Calculated properties

formula & symmetry & case & functional & remark & result \\
\hline
amorphous SiO2 with 4.1 OH per nm² & - & reaction O-H* + HfCp(OMe)3 → O-Hf(C5H5)(OMe)2* + MeOH (HfCp(OMe)3 = (cyclopentadienyl)trimethoxohafnium) at a full inhibitor layer of (dimethylamino)trimethylsilane (bound by SiMe3(NMe2) + H* → SiC3H9* + C2H7N; 2.8 per nm²), less one molecule per cell,, 1.45 nm² cell & rev-vdW-DF2//r2SCAN+rVV10 & not checked against measurements; one patch of a glass that a learned potential made; the slab has a lower form & transition-state energy (relative to the separated reactants) -0.42 eV; activation barrier (from the adsorbed state) 0.18 eV; shift of the transition-state energy by the inhibitor (inhibited less uninhibited surface, each at its best site) 0.58 eV; reaction energy (from the separated reactants to the adsorbed products) -0.93 eV; reaction energy (from the separated reactants to the separated products) -0.40 eV \\
low-density amorphous InGaZnO$_{4}$ (5.53 g/cm³) & - & In atom (bonded to 5 O at 2.01 to 2.27 Å), no defects, quench #5 & r2SCAN with semicore states & such values missed their lab check, which had only other elements; a learned potential made the glass & quadrupole coupling C_Q of ¹¹⁵In -263 MHz \\
a-Si$_{3}$N$_{4}$ with 4.3 NH$_{2}$/nm² and 4.3 NH/nm² & - & reaction N-H* + MoO2Br2 → N-MoO2Br* + HBr at a full inhibitor layer of acetic acid (bound by AcOH + NH2* → C2H3O2* + NH3; 4.3 per nm²), less one molecule per cell,, 1.16 nm² slab cell, gas phase at 10 Pa & transition-state theory on optB88-vdW//r2SCAN+rVV10 & not checked against measurements; its edge-sharing tetrahedra may be unusually reactive; one patch of a glass that a learned potential made; the slab has a lower form; with estimated vibrations & log10 of the net rate per site in s⁻¹, ignoring competing reactions (250 °C) -0.2; log10 of the net rate per site in s⁻¹, ignoring competing reactions (400 °C) -0.4; log10 of the net rate per site in s⁻¹, ignoring competing reactions (550 °C) -0.4 \\
amorphous HfO2 with 6.7 OH per nm² & - & O atom (bonded to C) of intact adsorbed CO, coverage 0.84 per nm² & r2SCAN ΔSCF on r2SCAN+rVV10 geometries & its lab check passed, but had no case like this; one small patch, and a learned potential made the glass; less sure, as electrons probably drifted into a level that the hole pulls down & core-level O 1s binding energy (from the vacuum level of the adsorbate-free surface, calibrated to one measured line) 539.96 eV; core-level O 1s binding-energy shift (relative to the substrate's own line) 5.61 eV; final-state (screening) part of the O 1s shift (relative to the substrate's own line) 1.19 eV \\
Ru(0001) with a terrace Cl coverage of 1.0 nm⁻² & - & etch step *RuO2Cl + *Cl → RuO2Cl2(g) (the Ru is an adatom, and takes Cl from the terrace), 1.01 nm² supercell & rev-vdW-DF2//r2SCAN+rVV10 & not checked against measurements; the initial surface has a lower form & reaction energy (to the separated products) 5.81 eV \\
amorphous oxide with a metal composition of In:Ga:Zn = 1:1:4 & - & O atom (bonded to 2 In, 1 Ga and 1 Zn; 3.72 Å from the defect) at interstitial H (charge +1; as a hydroxyl; nearest metals Zn at 2.3 Å, Ga at 2.5 Å, Zn at 2.5 Å, In at 2.6 Å and Zn at 2.9 Å) & LAK on r2SCAN geometries & such values missed their lab check; a learned potential made the glass; includes a lasting rearrangement of the glass; the sign means little, as η is near 1 & quadrupole coupling C_Q of ¹⁷O -2.19 MHz \\
Si(001)-(2×1):H surface (termination intact outside the sites involved) & - & band of the rock of GeH3 bonded to Si (mixed with the motion of the slab's own bonds; 4 modes per cell) at the reacting site after the step Ge2H6(g) → GeH3* + GeH3* (at the two atoms of one dimer (bare Si and bare Si)), 2.4 nm² surface cell & r2SCAN+rVV10 & the product may have lower forms & harmonic wavenumber (intensity-weighted mean) 471 cm-1; harmonic wavenumber with D in place of H 391 cm-1 \\
HF/(2×1)-O/Mo(110) with half a monolayer of threefold-site O & - & intact molecule, surface coverage 0.89 nm^-2 & rev-vdW-DF2 & at best metastable, as a reacted form is lower in r2SCAN+rVV10 & shortest bond from adsorbate F to surface Mo 2.44 Å \\
wurtzite GaN & P63mc & Li on Ga's site, charge -2, no free-carrier scattering, averaged over directions & r2SCAN + T-matrix and Boltzmann transport & this method missed its lab check on dopants that give free carriers; the defect's scattering is probably a little low & threshold defect concentration (lowering the lattice thermal conductivity at 300 K by 10%) 8.8e+18 cm⁻³; threshold defect concentration (lowering the lattice thermal conductivity at 300 K by 50%) 1.3e+20 cm⁻³ \\
Cu & Fm-3m & solute Mo on the (100) surface, unreconstructed, with the step along [011], on the vicinal (9 -1 1) surface with terraces 11.4 Å wide, one Mo per 7.6 Å of step, with Mo in place of a top-layer Cu atom in the terrace's middle & DFT-PBEsol & - & magnetic moment of Mo 1.9 μB \\
(33$\bar{6}$1) twin boundary in MoP of WC structure type & - & - & DFT-PBEsol & not checked against measurements & grain boundary energy 1.997 J/m² \\
reaction Ir(MeCp)(chd)* → Ir(cyclo[C(CH2)CHCHCHCH])(chd)* + H* on Ir(111) precovered with 7.4 O per nm² & - & 1.61 nm² cell, chd: 1,3-cyclohexadiene & harmonic transition-state theory on rev-vdW-DF2 & this method missed its lab check on clean surfaces' barriers; an adsorbed state may be short-lived; the barrier may be too high, as the path starts above the reactants' lowest state; may be too fast, as any rise to the separated fragments isn't counted & log10 of the forward rate constant in s⁻¹ (200 °C) 1.6; log10 of the forward rate constant in s⁻¹ (300 °C) 3.6; log10 of the forward rate constant in s⁻¹ (400 °C) 5.0 \\
Rh/1H-WS$_{2}$ free-standing monolayer with one S2 double vacancy, both S atoms of a column removed (one Rh atom) & - & - & r2SCAN+rVV10 & not checked against measurements & barrier to pass through the sheet from where it lands 3.24 eV \\
one H2 molecule on free-standing monolayer h-BN with a single B vacancy & - & - & RPBE-D3(0) on r2SCAN+rVV10 geometries & r2SCAN+rVV10 missed its lab check on the few such cases measured; one such state, which may not be the lowest & energy relative to the free gas (dissociated and chemisorbed) -5.14 eV \\
anion dissociation (SnOBr⁻ → SnO + Br⁻, gas phase) & - & - & ωB97M-V//ωB97X-D3(BJ) & not checked against measurements & dissociation energy at 0 K 1.39 eV \\
Ca/Zr co-substituted wurtzite AlN with cation-site fractions of 25% Ca and 25% Zr & - & zero external stress, random alloy modelled by one Al$_{24}$Ca$_{12}$Zr$_{12}$N$_{48}$ SQS & DFT-PBEsol & - & static permittivity perpendicular to c (at fixed strain) 11.90; static permittivity along c (at fixed strain) 17.48 \\